DFT results

We ran GGA-PBE on SnGe₂SiO₈ (P2) and found that its electron effective mass m* is 0.22 m₀.
We ran r2SCAN+D3(BJ) on Ga on the Zn site (site 2 of 2) in Cd₂HgZn₂S₅ (R3m) (sublattice concentration 1/8) (remark: doubtful: it includes the strain energy of another functional's geometry) and found that its substitution energy is 1.35 eV.